Calculated properties

## amorphous InGaZnO4 of low density (4.75 g/cm³), O atom (bonded to 1 Ga and 2 Zn; 2.93 Å from the defect) at an O vacancy (charge +2; the missing O was bonded to 2 In and 1 Ga; nearest metals In at 2.1 Å, In at 2.3 Å, Ga at 2.7 Å, Ga at 3.3 Å and Ga at 3.9 Å)
LAK on r2SCAN geometries results
remark: such values missed their lab check; a learned potential made the glass
C_Q (e²qQ/h) of ¹⁷O: 4.03 MHz

## vacuum-separated ZrO2 (101) slab containing 8 cation planes and constructed from the nonpolar orthorhombic structure (space group Pbcn), indices based on a 5.0 × 5.6 × 5.2 Å unit cell, bare surfaces
r2SCAN+rVV10 results
remark: not checked against measurements
total energy of the corresponding bulk phase relative to the bulk m-phase (P21/c): 142.5 meV per cation

## aqueous cleavage of the P-O bond of PO(OH)2-OSi(OH)3 (a cluster model of phosphosilicate glass) by water (helped by H3PO4), 3 additional explicit water molecules, 1 M etchant, associative mechanism
ωB97M-V/SMD//B3LYP-D4 results
remark: this method missed its lab check
ΔG‡ at 25 °C (maximum rise in G from the reactants or any prior minimum): 97.5 kJ mol⁻¹
log₁₀(k_TST/s⁻¹) per bond (25 °C, [etchant] = 1 M): -4.3
log10 of the dilute-limit bimolecular TST rate constant per bond in M⁻¹ s⁻¹ at 25 °C: -4.3

## abstraction IrH(CO)4(g) + H(g) → Ir(CO)4(g) + H2(g)
transition-state theory with Eckart tunneling on PBE0-D3(BJ)//ωB97X-D3(BJ) results
remark: not checked against measurements; strong spin-orbit coupling is left out
decadic logarithm of the reaction rate constant in cm³ per molecule per second at 100 °C in the high-pressure limit: -10.2
decadic logarithm of the reaction rate constant in cm³ per molecule per second at 200 °C in the high-pressure limit: -10.2
decadic logarithm of the reaction rate constant in cm³ per molecule per second at 300 °C in the high-pressure limit: -10.1
decadic logarithm of the reaction rate constant in cm³ per molecule per second at 400 °C in the high-pressure limit: -10.1

## GeH(SiH3)F-H + CH3CO3H reaction in water (Ge-H bond oxidation, SiGe cluster model), microsolvated by 3 additional H2O, c(etchant) = 1 mol/L, oxidation in multiple steps
PBE0-D3(BJ)/SMD//B3LYP-D4 results
remark: this method missed its lab check
complexation free energy at 25 °C (reactant complex minus separated reactants): 23.4 kJ mol⁻¹
ΔG_IM relative to the sum of the isolated reactants (adduct intermediate, T = 25 °C): 20.9 kJ mol⁻¹
Gibbs energy of the second transition state relative to the separated reactants (Ge-O forms, H-O forms, Ge-H breaks and O-O breaks, 25 °C): 102.0 kJ/mol
ΔG_PC relative to isolated reactants (T = 25 °C): -361.6 kJ mol⁻¹

## methylated amorphous SiO2 with 2.8 Si-CH3/nm² and 1.4 OH/nm² (model of SiOCH), (1-ethyl-1,4-cyclohexadiene)(ethylbenzene)ruthenium adsorbed on a full inhibitor layer of bis(dimethylamino)dimethylsilane (bound by SiMe2(NMe2)2 + H* → SiC4H12N* + C2H7N; 0.7 per nm²), 10 Pa gas pressure, 1.45 nm² cell
transition-state theory on HSE06-D3(BJ)//r2SCAN+rVV10 results
remark: not checked against measurements; one patch of a glass that a learned potential made; the slab may have a lower form; with estimated vibrations
log10 of the fractional coverage of physisorbed or chemisorbed intact molecules in equilibrium with the gas at 250 °C, not counting reactions: -8.4

## gaseous W(PF3)2⁻, anion of: bis(trifluorophosphine)tungsten
ωB97M-V//ωB97X-D3(BJ) results
GS spin multiplicity: 2

## B on Te's site in free-standing monolayer 2H-MoTe2
HSE06 results
remark: such sites, shapes and spins missed their lab check
total magnetic moment (spin only) in charge state +1: 0.0 Bohr magnetons
nearest-neighbour B–Mo distance in charge state +1: 2.05 angstrom
Q_B(B) at q = +1: -0.48 e
total magnetic moment (spin only) in charge state 0: 1 Bohr magnetons
nearest-neighbour B–Mo distance in charge state 0: 2.08 angstrom
Q_B(B) at q = 0: -0.46 e

## α-Al2O3(0001) (hydroxylated, bridging OH: 15.3 nm⁻²), band of the O-Si stretch of SiH3 bonded to O (mixed with the antisymmetric deformation of SiH3 bonded to O; skeletal bend at Al bonded to six O; one mode per cell) at the reacting site after the step O-H* + SiH3(NSi2H6) → O-SiH3* + disilazane, cell covering 1.4 square nanometres
r2SCAN+rVV10 results
remark: such values missed their lab check in r2SCAN+rVV10; the product may have lower forms
harmonic normal-mode frequency: 956 cm^-1
vibrational wavenumber in the harmonic approximation with hydrogen exchanged for deuterium: 955 cm^-1

## short-circuited TiN(111)/Hf0.5Zr0.5O2(001)/TiN(111) capacitor with a polar Pca2_1 film and Ti-terminated electrodes, 8 cation planes thick, ordered alloy, rock-salt TiN strained to fit the film, abrupt single-domain model, polarization counted from cubic fluorite, with 1 O removed for each outermost cation at its top interface, polarized away from the top interface
TASK on r2SCAN+rVV10 geometries results
remark: the same calculation in HSE06 missed its lab check; the film became distorted at an interface
n-type SBH (polarization away from the interface): 1.34 eV
electron SBH at the interface on the head side of the polarization vector: 0.65 eV
Φ_p (P pointing away from the interface): 3.97 eV
hole barrier height for polarization directed toward the interface: 4.66 eV

## amorphous In-Ga-Zn oxide (In:Ga:Zn = 3:2:1), O atom (neighbours Ga at 1.88 Å (which has 4 O), Ga at 1.91 Å (4 O), In at 2.13 Å (4 O); 3.24 Å from the defect) at an O vacancy (charge +1; the missing O was bonded to 3 In and 1 Ga; nearest metals In at 1.6 Å, Ga at 2.0 Å, In at 2.5 Å, In at 2.7 Å and Zn at 3.3 Å)
HSE06 on r2SCAN geometries results
remark: a learned potential made the glass; it may ionize in a larger cell; this form is never the stable one in HSE06
s-orbital spin population in the atom's PAW sphere: 0.007 electrons
p-projected spin density integrated over the atomic PAW sphere: 0.017 electrons

## the reaction TiF4* + H* → TiF3* + HF* on N/Ti-terminated TiN(100)
rev-vdW-DF2 results
remark: freeing the products takes more than this barrier; a reactant or product has no intact minimum
d_TS(Ti-F), breaking bond: 3.72 angstrom
fluorine-hydrogen distance in the activated complex (bond being formed): 0.99 angstrom
ν_imag of the transition state (magnitude, slab frozen): 67 cm^-1
net Bader charge on the adsorbate in the activated complex: -0.46 e
ZPE correction to the forward barrier: 0.08 eV

## Pt(CO)2⁺ + Br + 2e⁻ channel in electron ionization of gaseous PtBr(CO)2
ωB97M-V//ωB97X-D3(BJ) results
remark: not checked against measurements
thermochemical threshold at 0 K: 10.32 eV

## the transition state of the gas-phase oxidative addition WCp2 + CH3OH → WH(CH3O)Cp2, singlet path
ωB97X-D3(BJ) results
magnitude of the imaginary vibrational frequency: 1329 cm^-1
sum of Hirshfeld charges on the atoms of the first reactant: 0.08 e

## LaNiPO (P4/nmm, no. 129), r²SCAN geometry
r2SCAN results
specific Sharvin conductance, (001) plane: 0.0362 ×10¹⁵ S/m²
specific Sharvin conductance, (100) plane: 0.581 ×10¹⁵ S/m²
specific Sharvin conductance, (110) plane: 0.539 ×10¹⁵ S/m²
specific Sharvin conductance, (101) plane: 0.522 ×10¹⁵ S/m²
specific Sharvin conductance, (111) plane: 0.510 ×10¹⁵ S/m²

## α-Ge, P–O complex (P_Ge–O_i), at the measured lattice, charge +1, atom: P with 1 O at 1.57 Å and 3 Ge at 2.38 to 2.39 Å, part of the defect
r2SCAN results
ground-state q_Bader(P): 0.56 e

## fluorite-type PtAl2, r²SCAN geometry
LAK + Boltzmann transport with a constant mean free path results
remark: not checked against measurements
transverse orbital magnetoresistance Δρ/ρ at Bλ = 100 T nm (averaged over three axes): 0.35 %
transverse orbital magnetoresistance Δρ/ρ at Bλ = 1000 T nm (averaged over three axes): 14 %
longitudinal orbital magnetoresistance Δρ/ρ at Bℓ = 100 T nm, averaged over three axes: 0.32 %
longitudinal orbital magnetoresistance Δρ/ρ at Bℓ = 1000 T nm, averaged over three axes: 9.6 %

## CCCCC adsorbed on Si-terminated t-MoSi2(112)
rev-vdW-DF2 results
remark: the surface itself rearranges
net Bader charge of the adsorbate: -5.35 e
adsorbate-induced work function change, one adsorbate per 1.24 nm²: 0.03 eV
highest harmonic vibrational frequency of the adsorbate: 1268 cm^-1

## NiP3 (Im-3, no. 204), r²SCAN geometry
LAK results
ρ₀λ figure of merit in the constant-mean-free-path approximation: 21.9 ×10⁻¹⁶ Ω m²

## S + Ta system (two neutral atoms in free space), zero of energy at infinitely separated atoms, lowest electronic state obtained
scalar-relativistic CCSD(T) results
remark: not checked against measurements; lacks spin-orbit coupling, which matters here
energy relative to the separated atoms at R = 1.6 Å: 3.064 eV
energy relative to the separated atoms at R = 1.8 Å: -3.309 eV
energy relative to the separated atoms at R = 2 Å: -5.457 eV

## reaction Ta(CH3O)* + H* → Ta* + CH3OH* on N-terminated ε-TaN(10-11)
RPBE//rev-vdW-DF2 results
remark: this method puts whole depositions too far uphill
reaction energy for separately adsorbed reactants and products: 2.51 eV

## CH3C(CH3)NCCHN adsorbate on the Al/Co-terminated CoAl(110) facet
optB88-vdW//rev-vdW-DF2 results
remark: the same calculation in rev-vdW-DF2 missed its lab check
formation energy relative to CH4(g), NH3(g) and H2(g): 4.48 eV

## reaction PO* → O* + P* on NbSi2(10-12)
non-spin-polarized r2SCAN+rVV10//rev-vdW-DF2 in VASP results
remark: the same calculation in rev-vdW-DF2 missed its lab check; these minima needn't be the lowest
forward barrier height from the neighboring reactant-side minimum to the saddle point: 0.199 eV
transition-state energy relative to the local minimum just after it on the reaction path: 1.372 eV

## monoclinic (P21/c) ZrO2 with Bi on 6.25% of the cation sites and compensating vacancies on 1.56% of the O sites, stress-free, one quasi-random Zr30Bi2O63 cell
LDA results
remark: not checked against measurements
pseudocubic lattice parameter, shortest axis: 5.097 angstrom
b_pc (a_pc ≤ b_pc ≤ c_pc): 5.217 angstrom
longest cell edge in the pseudocubic setting: 5.249 angstrom